Relaxed structures from a DFT study of interstitial H near the interface of SiO2 on the polar faces of GaN

They can include metastable forms and reference structures, such as a clean host or a free molecule. Learned potentials proposed many of the starting structures, and made any amorphous part.

A periodic cell (Ga79H7N75O73Si33, net moment 1 μB), relaxed in r2SCAN:
267
Lattice="11.4786 0 0 -0.4415 11.4701 0 0.483 -0.349 25.1699" pbc="T T T"
N 2.288 8.887 0.425
N 8.448 7.246 0.503
N 4.583 11.152 0.588
N 9.368 4.225 0.689
N 6.237 4.924 0.733
N 3.209 5.774 0.709
N 0.104 6.521 0.707
N 5.4 8.052 0.678
N 1.879 0.504 0.835
N 0.999 3.513 0.838
N 10.7 9.606 0.813
N 7.711 10.392 0.822
N 10.303 1.23 0.894
N 7.185 1.967 0.88
N 4.098 2.767 0.953
Ga 10.243 7.779 1.246
Ga 4.06 9.388 1.208
Ga 3.711 0.927 1.335
Ga 8.002 5.475 1.26
Ga 1.866 7.102 1.257
Ga 7.186 8.589 1.318
Ga 1.018 10.133 1.31
Ga 6.749 0.154 1.367
Ga 8.964 2.474 1.424
Ga 2.751 4.04 1.434
Ga 11.109 4.781 1.355
Ga 4.985 6.243 1.365
Ga 0.553 1.749 1.487
Ga 5.869 3.229 1.513
Ga 9.443 10.93 1.479
N 8.048 5.542 3.248
N 1.885 7.091 3.237
N 10.24 7.822 3.233
N 4.079 9.362 3.208
N 6.741 0.167 3.327
N 3.671 0.938 3.314
N 11.135 4.771 3.31
N 4.973 6.301 3.306
N 7.178 8.581 3.268
N 1.012 10.115 3.27
N 0.574 1.728 3.406
N 8.94 2.487 3.375
N 5.859 3.239 3.425
N 2.755 4.026 3.366
N 9.405 10.891 3.401
Ga 1.905 0.426 3.946
Ga 3.202 5.822 3.947
Ga 0.109 6.57 3.897
Ga 8.497 7.308 3.929
Ga 5.402 8.095 3.914
Ga 2.337 8.856 3.923
Ga 10.73 9.586 3.935
Ga 4.534 11.125 3.946
Ga 10.277 1.218 4.005
Ga 7.18 1.946 3.996
Ga 4.076 2.726 3.991
Ga 0.986 3.524 3.992
Ga 9.366 4.289 3.958
Ga 6.305 5.044 3.973
Ga 7.622 10.362 3.956
N 1.893 0.433 5.895
N 10.276 1.216 5.946
N 7.166 1.964 5.932
N 4.075 2.742 5.94
N 0.986 3.516 5.925
N 9.368 4.298 5.91
N 6.297 5.052 5.921
N 3.214 5.819 5.897
N 0.118 6.572 5.866
N 8.498 7.327 5.891
N 5.416 8.095 5.885
N 2.342 8.863 5.886
N 10.738 9.606 5.885
N 7.621 10.371 5.907
N 4.537 11.135 5.91
Ga 3.647 0.942 6.541
Ga 0.586 1.716 6.54
Ga 8.932 2.503 6.522
Ga 5.856 3.266 6.55
Ga 2.748 4.043 6.54
Ga 11.143 4.794 6.54
Ga 1.881 7.082 6.526
Ga 10.266 7.837 6.533
Ga 1.013 10.131 6.545
Ga 9.4 10.873 6.519
Ga 6.747 0.177 6.557
Ga 8.047 5.561 6.587
Ga 4.974 6.32 6.568
Ga 7.178 8.596 6.558
Ga 4.103 9.356 6.561
N 8.916 2.507 8.449
N 6.757 0.192 8.515
N 3.647 0.954 8.493
N 0.602 1.708 8.493
N 5.853 3.281 8.5
N 2.727 4.058 8.478
N 11.145 4.785 8.492
N 4.979 6.316 8.537
N 1.887 7.084 8.47
N 10.261 7.855 8.48
N 7.184 8.609 8.52
N 4.118 9.359 8.537
N 1.027 10.148 8.507
N 9.413 10.876 8.459
N 8.035 5.563 8.55
Ga 10.261 1.228 8.994
Ga 4.058 2.78 9.05
Ga 7.168 1.996 9.131
Ga 0.986 3.498 9.138
Ga 9.372 4.268 9.116
Ga 0.115 6.591 9.103
Ga 2.321 8.847 9.13
Ga 4.542 11.176 9.115
Ga 1.911 0.442 9.198
Ga 6.272 5.039 9.239
Ga 3.2 5.819 9.175
Ga 8.514 7.348 9.195
Ga 5.451 8.074 9.199
Ga 10.745 9.622 9.151
Ga 7.666 10.391 9.151
N 10.229 1.263 10.874
N 4.011 2.817 10.935
N 0.1 6.599 11.018
N 7.138 2.005 11.089
N 0.931 3.452 11.13
N 9.372 4.247 11.059
N 3.207 5.809 11.108
N 8.499 7.352 11.14
N 2.35 8.854 11.083
N 10.803 9.643 11.1
N 7.73 10.421 11.103
N 4.536 11.196 11.1
N 5.456 8.093 11.222
N 1.947 0.463 11.262
N 6.252 5.016 11.274
Ga 11.133 4.821 11.549
Ga 4.108 9.389 11.473
Ga 0.448 1.617 11.648
Ga 9.536 10.978 11.622
Ga 6.795 0.204 11.7
Ga 3.757 1.102 11.721
Ga 8.928 2.464 11.688
Ga 5.737 3.175 11.719
Ga 8.075 5.545 11.73
Ga 2.716 4.03 11.767
Ga 1.865 7.062 11.817
Ga 10.292 7.869 11.825
Ga 4.908 6.306 11.949
Ga 7.252 8.662 11.86
Ga 1.063 10.101 11.882
O 10.974 0.314 13.151
O 4.877 2.07 13.189
H 2.661 3.926 13.29
H 10.347 7.956 13.357
O 6.649 -0.085 13.452
O 9.018 2.021 13.456
O 8.52 5.341 13.471
O 11.182 5.259 13.477
O 1.439 9.768 13.626
H 0.497 5.759 13.749
O 7.297 8.953 13.66
O 4.779 6.277 13.784
Si 9.859 0.89 14.245
Si 9.775 5.343 14.418
Si 7.048 10.381 14.383
O 8.501 11.095 14.711
Si 4.947 2.417 14.796
O 3.107 8.01 14.801
O 6.112 3.572 14.889
Si 2.363 9.453 14.89
O 3.552 10.571 14.915
Si 3.884 6.617 15.085
O 3.487 2.935 15.278
O 9.895 4.031 15.304
O 2.702 5.475 15.28
O 9.849 6.643 15.378
O 10.636 1.531 15.518
O 5.346 1.178 15.739
O 6.1 10.261 15.711
O 0.911 3.481 15.77
Si 2.448 3.998 15.918
O 7.495 5.718 15.998
Si 4.703 11.05 15.959
Si 10.864 3.025 16.102
Si 6.825 4.222 16.199
O 1.542 9.495 16.272
O 4.741 6.723 16.503
Si 8.642 6.82 16.45
O 8.284 8.402 16.603
O 7.857 3.154 16.828
O 10.517 9.844 16.853
O 5.633 4.415 17.282
O 2.687 4.089 17.485
Si 0.514 9.556 17.49
Si 9.04 9.569 17.467
O 4.165 10.754 17.456
O 10.342 3.098 17.651
O 8.105 10.879 17.683
Si 5.268 5.9 17.831
O 9.158 6.363 17.911
Si 8.779 3.07 18.167
O 0.532 8.143 18.307
O 0.949 10.77 18.494
O 6.619 6.389 18.641
Si 2.76 4.832 18.899
O 4.079 5.784 18.916
Si 4.82 -0.244 18.992
Si 7.966 0.181 19.011
O 8.49 1.703 18.953
O 9.374 9.091 18.987
O 6.378 0.13 19.12
O 1.458 5.757 19.139
Si 8.132 5.902 19.083
O 8.335 4.288 19.158
O 3.983 1.124 19.254
Si 0.983 7.239 19.58
O 2.874 3.613 19.93
Si 1.171 -0.184 20.025
O 3.946 10.001 19.983
O 1.647 1.342 20.284
Si 3.118 2.06 20.269
O 2.255 7.957 20.267
Si 9.431 10.021 20.325
O 8.092 10.915 20.345
O 10.647 11.085 20.372
O 8.575 6.582 20.474
O 11.223 7.025 20.624
Si 2.817 9.32 20.937
O 1.588 10.369 21.036
Si 9.779 7.303 21.292
O 9.558 8.899 21.461
O 3.961 2.187 21.637
O 5.337 0.044 22.317
O 3.228 8.93 22.463
Si 4.833 1.488 22.787
O 9.662 6.737 22.829
O 5.732 8.979 23.39
O 6.05 2.255 23.543
O 4.904 4.479 23.504
O 11.065 4.6 23.531
O 2.318 5.079 23.548
O 1.094 7.681 23.505
O 9.768 2.251 23.607
O 8.354 4.43 23.616
O 6.973 6.588 23.648
O 1.116 1.221 23.714
O 7.783 -0.223 23.782
O 4.279 6.928 23.788
Si 2.27 8.727 23.777
O 8.334 8.662 23.796
Ga 5.597 10.718 23.766
O 9.91 10.683 23.802
O 3.695 1.066 23.934
Ga 0.748 5.925 23.918
Si 8.527 7.077 23.934
O 1.641 10.234 23.857
Si 9.783 3.791 24.034
Ga 6.595 4.024 23.953
Ga 10.852 0.923 24.091
Si 3.768 5.407 24.083
Si 5.733 7.583 24.077
Si 2.307 0.313 24.245
Si 8.444 10.196 24.22
H 7.641 1.588 25.024
H 1.493 3.116 24.984
H 11.128 9.375 24.966
H 4.652 2.447 25.107

A periodic cell (Ga79H7N75O73Si33, charge +1), relaxed in r2SCAN:
267
Lattice="11.4786 0 0 -0.4415 11.4701 0 0.483 -0.349 25.1699" pbc="T T T"
N 2.287 8.851 0.435
N 8.444 7.203 0.51
N 4.58 11.113 0.599
N 9.365 4.183 0.7
N 6.235 4.882 0.746
N 3.208 5.736 0.712
N 0.101 6.482 0.711
N 5.397 8.012 0.683
N 1.87 0.461 0.847
N 0.992 3.469 0.844
N 10.691 9.563 0.826
N 7.706 10.353 0.843
N 10.297 1.189 0.907
N 7.181 1.925 0.898
N 4.094 2.724 0.963
Ga 10.236 7.735 1.246
Ga 4.058 9.348 1.208
Ga 3.702 0.883 1.335
Ga 7.999 5.434 1.261
Ga 1.863 7.063 1.253
Ga 7.183 8.548 1.319
Ga 1.01 10.09 1.31
Ga 6.742 0.112 1.377
Ga 8.96 2.432 1.432
Ga 2.746 3.997 1.424
Ga 11.106 4.74 1.352
Ga 4.983 6.204 1.364
Ga 0.547 1.704 1.494
Ga 5.864 3.185 1.519
Ga 9.437 10.89 1.49
N 1.877 7.043 3.242
N 10.23 7.773 3.244
N 4.074 9.315 3.217
N 6.736 0.117 3.344
N 3.661 0.887 3.325
N 11.127 4.721 3.317
N 8.042 5.494 3.257
N 4.969 6.252 3.311
N 7.171 8.534 3.28
N 1 10.068 3.277
N 0.564 1.674 3.419
N 8.933 2.435 3.391
N 5.851 3.186 3.437
N 2.748 3.972 3.361
N 9.398 10.843 3.419
Ga 3.195 5.765 3.928
Ga 0.1 6.52 3.891
Ga 8.487 7.258 3.93
Ga 5.395 8.046 3.911
Ga 2.327 8.812 3.913
Ga 10.722 9.537 3.937
Ga 4.527 11.078 3.946
Ga 1.896 0.374 3.951
Ga 10.27 1.167 4.018
Ga 7.173 1.895 4.004
Ga 4.065 2.675 3.989
Ga 0.981 3.472 3.984
Ga 9.356 4.238 3.955
Ga 6.3 4.991 3.969
Ga 7.617 10.312 3.964
N 1.881 0.373 5.913
N 7.157 1.902 5.95
N 4.062 2.684 5.948
N 0.978 3.454 5.921
N 9.349 4.239 5.915
N 6.291 4.989 5.924
N 3.204 5.75 5.879
N 0.104 6.515 5.874
N 8.484 7.271 5.907
N 5.404 8.04 5.898
N 2.325 8.82 5.882
N 10.725 9.55 5.901
N 7.617 10.313 5.933
N 4.531 11.085 5.92
N 10.267 1.155 5.974
Ga 3.636 0.885 6.544
Ga 0.58 1.664 6.548
Ga 8.921 2.446 6.53
Ga 5.842 3.204 6.547
Ga 2.733 3.981 6.538
Ga 11.128 4.721 6.515
Ga 4.959 6.249 6.539
Ga 1.888 7.027 6.482
Ga 10.252 7.783 6.527
Ga 4.083 9.309 6.542
Ga 9.396 10.812 6.54
Ga 6.739 0.117 6.566
Ga 8.035 5.503 6.586
Ga 7.167 8.539 6.561
Ga 0.994 10.075 6.555
N 1.913 7.027 8.416
N 6.755 0.116 8.544
N 3.634 0.885 8.507
N 0.597 1.655 8.512
N 8.904 2.446 8.467
N 5.834 3.21 8.506
N 2.704 3.986 8.486
N 11.122 4.699 8.467
N 4.959 6.233 8.506
N 10.244 7.788 8.498
N 4.087 9.313 8.525
N 0.99 10.085 8.544
N 9.414 10.801 8.507
N 8.015 5.509 8.571
N 7.162 8.543 8.561
Ga 10.26 1.173 8.997
Ga 0.146 6.5 8.974
Ga 7.153 1.933 9.132
Ga 4.038 2.711 9.059
Ga 9.357 4.213 9.123
Ga 5.39 7.999 9.105
Ga 2.298 8.78 9.113
Ga 4.532 11.116 9.118
Ga 1.896 0.386 9.213
Ga 0.963 3.446 9.164
Ga 6.246 4.968 9.228
Ga 3.187 5.744 9.157
Ga 8.495 7.282 9.191
Ga 10.73 9.534 9.194
Ga 7.662 10.323 9.171
N 0.244 6.478 10.841
N 10.254 1.225 10.879
N 3.986 2.741 10.949
N 7.126 1.932 11.089
N 9.341 4.213 11.07
N 3.186 5.716 11.087
N 5.214 7.938 11.121
N 2.308 8.783 11.066
N 4.537 11.132 11.127
N 0.896 3.424 11.198
N 8.549 7.269 11.209
N 7.791 10.395 11.152
N 1.926 0.398 11.281
N 6.208 4.941 11.256
N 10.773 9.478 11.274
H 6.145 8.172 11.434
Ga 4.021 9.365 11.477
Ga 11.1 4.818 11.598
Ga 6.793 0.151 11.737
Ga 3.742 1.039 11.749
Ga 0.459 1.595 11.7
Ga 8.918 2.422 11.665
Ga 5.718 3.095 11.731
Ga 10.438 7.552 11.677
Ga 9.61 10.989 11.671
Ga 2.699 3.963 11.792
Ga 8 5.432 11.792
Ga 1.892 6.975 11.776
Ga 1.083 10.037 11.927
Ga 4.841 6.155 11.974
Ga 7.883 8.777 12.123
O 10.652 6.048 13.051
O 10.986 0.365 13.192
O 4.907 2.038 13.216
H 2.728 3.909 13.317
H 1.682 6.948 13.287
O 8.952 2.012 13.43
O 6.231 11.259 13.468
O 8.197 5.344 13.572
O 1.528 9.799 13.656
O 4.832 6.375 13.779
O 7.507 8.948 13.841
Si 9.855 0.978 14.269
Si 9.624 5.605 14.255
Si 7.112 10.412 14.502
Si 4.984 2.445 14.821
O 8.533 11.18 14.789
O 6.09 3.653 14.868
O 3.214 8.1 14.872
O 10.157 4.274 14.968
Si 2.426 9.512 14.953
O 3.582 10.664 14.982
Si 3.965 6.687 15.118
O 3.533 2.939 15.329
O 2.845 5.51 15.31
O 9.65 6.866 15.267
O 10.626 1.723 15.467
O 1.006 3.549 15.688
O 5.46 1.224 15.757
O 6.129 10.279 15.781
Si 2.522 4.052 15.939
Si 10.923 3.247 15.952
O 7.415 5.854 16.029
Si 4.748 11.113 16.022
Si 6.81 4.329 16.165
O 1.565 9.555 16.303
Si 8.555 6.965 16.449
O 4.824 6.808 16.522
O 7.93 3.302 16.704
O 8.219 8.542 16.672
O 10.536 9.879 16.862
O 5.648 4.466 17.291
O 10.373 3.381 17.483
O 2.663 4.142 17.519
Si 0.528 9.594 17.52
Si 9.063 9.662 17.511
O 4.227 10.834 17.518
O 8.158 10.991 17.692
Si 5.303 5.96 17.85
O 9.159 6.481 17.867
Si 8.841 3.219 18.057
O 0.549 8.167 18.306
O 0.95 10.797 18.538
O 6.639 6.459 18.667
O 8.602 1.835 18.834
Si 2.785 4.891 18.93
O 4.095 5.854 18.91
Si 8.046 0.329 19.005
O 9.414 9.204 19.028
Si 4.907 -0.166 19.055
O 6.456 0.274 19.143
O 8.37 4.382 19.091
Si 8.166 5.992 19.062
O 1.492 5.816 19.218
O 4.032 1.175 19.318
Si 1.013 7.312 19.608
O 2.955 3.68 19.963
O 4.065 10.048 20.023
Si 1.228 -0.117 20.063
O 1.659 1.432 20.258
Si 3.144 2.12 20.302
O 2.279 8.075 20.257
Si 9.467 10.115 20.379
O 8.185 11.092 20.351
O 8.619 6.646 20.456
O 10.732 11.11 20.492
O 11.252 7.14 20.658
Si 2.896 9.398 20.957
O 1.73 10.514 21.066
Si 9.792 7.375 21.308
O 9.511 8.962 21.496
O 3.94 2.205 21.702
O 5.352 0.043 22.32
O 3.254 8.949 22.485
Si 4.825 1.471 22.815
O 9.669 6.75 22.826
O 5.735 8.952 23.398
O 4.917 4.468 23.499
O 11.057 4.574 23.54
O 1.124 7.635 23.495
O 6.037 2.229 23.593
O 9.76 2.218 23.619
O 8.357 4.415 23.631
O 2.319 5.03 23.556
O 6.968 6.554 23.649
O 1.111 1.187 23.728
O 7.78 -0.253 23.803
O 4.267 6.906 23.795
O 8.316 8.627 23.828
Si 2.28 8.697 23.777
O 9.905 10.645 23.828
Ga 5.594 10.691 23.765
Ga 0.754 5.888 23.914
Si 8.524 7.04 23.934
O 1.609 10.187 23.877
O 3.696 1.002 23.956
Si 9.782 3.759 24.042
Ga 6.598 4 23.962
Ga 10.845 0.887 24.097
Si 3.769 5.376 24.081
Si 5.729 7.551 24.078
Si 8.437 10.161 24.239
Si 2.296 0.266 24.253
H 7.635 1.546 25.041
H 1.483 3.064 24.99
H 11.118 9.337 24.979
H 4.667 2.402 25.118

A periodic cell (Ga79H7N75O73Si33, charge +1), relaxed in r2SCAN:
267
Lattice="11.4786 0 0 -0.4415 11.4701 0 0.483 -0.349 25.1699" pbc="T T T"
N 2.3 8.858 0.435
N 8.454 7.212 0.517
N 4.59 11.124 0.6
N 9.377 4.194 0.703
N 6.245 4.893 0.747
N 3.219 5.746 0.719
N 0.114 6.492 0.717
N 5.408 8.023 0.688
N 1.884 0.47 0.843
N 1.006 3.481 0.848
N 10.706 9.572 0.827
N 7.718 10.365 0.847
N 10.311 1.198 0.906
N 7.192 1.936 0.897
N 4.106 2.734 0.965
Ga 4.069 9.358 1.211
Ga 3.714 0.893 1.339
Ga 8.01 5.442 1.267
Ga 1.876 7.073 1.261
Ga 10.249 7.744 1.251
Ga 7.194 8.559 1.324
Ga 1.026 10.099 1.311
Ga 6.753 0.123 1.379
Ga 8.973 2.442 1.43
Ga 2.759 4.008 1.432
Ga 11.118 4.751 1.358
Ga 4.994 6.214 1.37
Ga 0.561 1.714 1.492
Ga 5.875 3.198 1.521
Ga 9.452 10.899 1.491
N 10.245 7.782 3.247
N 4.088 9.324 3.219
N 6.748 0.129 3.346
N 3.674 0.898 3.327
N 11.142 4.733 3.322
N 8.054 5.505 3.263
N 4.983 6.265 3.316
N 1.893 7.055 3.252
N 7.186 8.544 3.283
N 1.019 10.076 3.279
N 0.582 1.687 3.417
N 8.948 2.448 3.387
N 5.863 3.201 3.439
N 2.763 3.987 3.369
N 9.416 10.853 3.42
Ga 3.212 5.78 3.943
Ga 0.115 6.531 3.9
Ga 8.502 7.269 3.934
Ga 5.41 8.058 3.917
Ga 2.346 8.823 3.925
Ga 10.742 9.545 3.938
Ga 4.538 11.085 3.948
Ga 1.909 0.383 3.954
Ga 10.287 1.181 4.011
Ga 7.188 1.91 3.997
Ga 4.079 2.686 3.991
Ga 0.996 3.484 3.988
Ga 9.371 4.249 3.959
Ga 6.311 5.006 3.977
Ga 7.632 10.323 3.963
N 1.893 0.38 5.916
N 7.173 1.923 5.939
N 4.074 2.693 5.948
N 0.996 3.469 5.926
N 9.368 4.251 5.92
N 6.301 5.008 5.935
N 3.227 5.768 5.898
N 0.121 6.528 5.883
N 8.499 7.281 5.91
N 5.426 8.053 5.902
N 2.352 8.829 5.897
N 10.75 9.554 5.899
N 7.636 10.328 5.931
N 4.54 11.087 5.921
N 10.288 1.173 5.964
Ga 6.747 0.138 6.541
Ga 3.649 0.892 6.543
Ga 0.599 1.677 6.549
Ga 8.938 2.455 6.527
Ga 5.853 3.218 6.541
Ga 2.751 3.996 6.542
Ga 11.147 4.736 6.523
Ga 1.902 7.041 6.5
Ga 10.264 7.793 6.537
Ga 9.426 10.828 6.517
Ga 8.051 5.512 6.591
Ga 4.981 6.277 6.568
Ga 7.185 8.552 6.564
Ga 4.113 9.309 6.571
Ga 1.017 10.08 6.567
N 1.922 7.043 8.436
N 6.754 0.149 8.505
N 3.646 0.89 8.503
N 0.62 1.671 8.514
N 8.923 2.45 8.465
N 5.84 3.223 8.496
N 2.724 4.005 8.49
N 11.141 4.715 8.477
N 4.989 6.277 8.55
N 10.245 7.795 8.508
N 9.458 10.821 8.472
N 8.03 5.51 8.575
N 7.198 8.576 8.559
N 4.137 9.301 8.566
N 1.02 10.082 8.556
Ga 10.287 1.18 8.997
Ga 0.152 6.521 8.999
Ga 7.161 1.95 9.114
Ga 4.048 2.716 9.052
Ga 9.379 4.213 9.117
Ga 2.34 8.788 9.146
Ga 7.688 10.384 9.076
Ga 4.546 11.121 9.117
Ga 1.91 0.388 9.212
Ga 0.983 3.462 9.168
Ga 6.255 4.972 9.223
Ga 3.206 5.766 9.16
Ga 8.492 7.29 9.211
Ga 5.472 8.023 9.219
Ga 10.749 9.539 9.198
N 10.279 1.199 10.88
N 3.983 2.735 10.941
N 0.205 6.525 10.868
N 7.818 10.567 11.037
N 7.126 1.956 11.073
N 9.38 4.166 11.073
N 3.183 5.736 11.089
N 2.386 8.784 11.101
N 4.539 11.132 11.105
N 0.908 3.438 11.207
N 8.479 7.227 11.217
N 1.931 0.392 11.286
N 6.202 4.926 11.251
N 5.458 7.987 11.299
N 10.791 9.472 11.255
H 7.635 9.611 11.308
Ga 4.132 9.332 11.529
Ga 8.936 2.375 11.649
Ga 11.116 4.843 11.61
Ga 6.769 0.191 11.712
Ga 3.743 1.026 11.734
Ga 0.471 1.596 11.688
Ga 5.708 3.094 11.721
Ga 8.028 5.339 11.733
Ga 10.337 7.589 11.695
Ga 9.627 10.944 11.685
Ga 2.712 3.969 11.787
Ga 1.875 6.993 11.788
Ga 1.107 10.019 11.924
Ga 4.833 6.17 11.951
Ga 7.088 7.975 12.317
O 10.621 6.052 13.059
O 10.963 0.329 13.2
O 4.906 2.018 13.206
H 2.783 3.924 13.309
H 1.684 6.911 13.299
O 8.884 1.933 13.409
O 6.179 11.128 13.397
O 8.126 5.502 13.536
O 1.479 9.762 13.668
O 4.894 6.416 13.774
O 7.497 8.867 13.787
Si 9.576 5.621 14.242
Si 9.811 0.922 14.254
Si 7.082 10.319 14.442
O 8.49 11.106 14.745
Si 4.958 2.42 14.813
O 6.054 3.641 14.871
O 10.05 4.228 14.888
O 3.212 8.081 14.865
Si 2.402 9.485 14.948
O 3.551 10.646 14.969
Si 3.984 6.68 15.107
O 3.496 2.897 15.323
O 2.884 5.479 15.262
O 9.654 6.828 15.31
O 10.571 1.703 15.443
O 0.951 3.577 15.598
O 5.451 1.191 15.729
O 6.101 10.223 15.732
Si 10.869 3.241 15.886
Si 2.484 4.038 15.891
O 7.413 5.811 16.044
Si 4.737 11.078 15.994
Si 6.779 4.296 16.176
O 1.555 9.518 16.308
O 4.831 6.795 16.518
Si 8.544 6.932 16.475
O 7.886 3.254 16.707
O 8.196 8.509 16.674
O 10.517 9.849 16.849
O 5.616 4.442 17.297
O 10.343 3.396 17.425
O 2.577 4.145 17.475
Si 0.509 9.568 17.515
Si 9.043 9.637 17.501
O 4.237 10.802 17.499
O 8.135 10.964 17.674
Si 5.28 5.938 17.852
O 9.139 6.465 17.898
Si 8.828 3.197 18.039
O 0.526 8.146 18.308
O 0.926 10.777 18.527
O 6.613 6.423 18.685
O 8.623 1.808 18.816
Si 2.741 4.866 18.898
O 4.049 5.834 18.881
Si 4.903 -0.19 19.035
Si 8.039 0.311 18.989
O 9.398 9.186 19.019
O 6.447 0.271 19.129
O 8.352 4.35 19.083
Si 8.143 5.96 19.081
O 1.456 5.79 19.224
O 4.016 1.142 19.292
Si 0.996 7.292 19.609
O 2.938 3.644 19.91
O 4.062 10.026 20.008
Si 1.216 -0.144 20.056
O 2.275 8.047 20.244
O 1.654 1.403 20.258
Si 3.138 2.092 20.28
O 8.171 11.076 20.336
Si 9.451 10.096 20.37
O 8.603 6.607 20.477
O 10.721 11.084 20.491
O 11.236 7.132 20.663
Si 2.893 9.372 20.942
O 1.72 10.48 21.049
Si 9.776 7.358 21.312
O 9.48 8.944 21.487
O 3.951 2.2 21.67
O 5.348 0.043 22.322
O 3.258 8.93 22.469
Si 4.831 1.48 22.801
O 9.671 6.75 22.836
O 5.737 8.961 23.403
O 4.921 4.47 23.507
O 11.068 4.583 23.542
O 1.126 7.647 23.502
O 6.049 2.238 23.57
O 9.771 2.227 23.623
O 8.366 4.42 23.634
O 2.327 5.041 23.562
O 1.119 1.19 23.725
O 6.975 6.561 23.655
O 7.788 -0.246 23.803
O 4.277 6.912 23.801
O 8.321 8.633 23.836
Si 2.293 8.701 23.773
Ga 5.601 10.702 23.767
O 9.913 10.65 23.825
O 3.701 1.034 23.948
Ga 0.762 5.899 23.921
Si 8.529 7.047 23.945
O 1.643 10.199 23.868
Si 9.792 3.768 24.045
Ga 6.606 4.006 23.961
Ga 10.855 0.893 24.097
Si 3.777 5.384 24.088
Si 5.737 7.56 24.084
Si 2.311 0.279 24.25
Si 8.445 10.169 24.242
H 7.645 1.556 25.041
H 1.499 3.082 24.993
H 11.133 9.343 24.979
H 4.67 2.412 25.12
